First-principles data

Y₂GeS [R-3m] / WC / density of states within about 0.4 eV of the Fermi energy: 0.300 states/eV per atom